DFT results

- Cs2NaNpBr6 (Fm-3m): DFT-HSE06 calculated least direct gap 3.74 eV
- LiCrBr4 (P2/m): DFT-HSE06 calculated least direct gap 2.83 eV